First-principles data

According to LAK, a Zr substitutional on Ru (ZrRu) in rutile ruthenia (1 in 8) has a density of states within about 0.4 eV of the Fermi level of 0.569 states/eV per atom.
According to hybrid DFT (HSE06), a P substitutional on B (PB) in LaOs2B2 in Fddd, #70 (1 in 12) has a density of states within about 0.4 eV of the Fermi level of 0.243 states/eV per atom.
According to optB88-vdW, delta-Pd2Al3 in P-3m1 has a density of states within about 0.4 eV of the Fermi level of 0.234 states/eV per atom.
According to DFT (r2SCAN), a Co substitutional on Ir (CoIr) (5-fold site) in LaIr2SnGe in Cmme, #67 (1 in 12) has a density of states within about 0.4 eV of the Fermi level of 0.564 states/eV per atom.